Computed values

Task: estimate the DFT (r2SCAN) result for S at the (10-12)[1-210] symmetric tilt grain boundary in hcp Ru (substituting on the most open Ru site, one solute atom per 0.69 nm²) (remark: this method missed its lab check).
Answer: E_seg relative to a substitutional site in bulk Ru (negative if bound) -0.45 eV